Simulation summary

* MnFeGe in P63/mmc, at p = 6 GPa: DFT (PBEsol) net magnetic moment μ 0.88 Bohr magnetons per atom
* WMo2CrC4 in Pmm2, Pmm2 ordering, 67% unlike pairs: DFT-LDA (remark: doubtful: it includes the strain energy of another functional's geometry) E_rel (reference: Pmm2 ordering, 44% unlike pairs) 6.900 meV per atom
* YLuAu6 in Pmm2, under uniaxial strain of +1.5% in the [001] direction: DFT (PBEsol) average DOS within approximately ±0.2 eV of the Fermi level 0.326 states/eV per atom, strain-induced change in total energy 1.563 meV per atom, uniaxial normal stress (compression negative) 1.839 GPa
* MgHf2B6 in P6/mmm, in the unit cell of MgTi2B6: HSE06 hybrid DFT average DOS within approximately ±0.2 eV of the Fermi level 0.120 states/eV per atom
* Mn4IrRhSi2 in P-4m2: DFT (PBEsol) net magnetic moment μ 0.75 Bohr magnetons per atom
* Cs2O, freestanding sheet: DFT (PBEsol) conduction band minimum below the vacuum level 1.06 eV
* CoTi2Te4 in C2/m: HSEsol+SOC volume per atom 21.2 Å^3/atom
* ScZrTaO6 in P42nm: SCAN calculated minimum direct energy gap 3.850 eV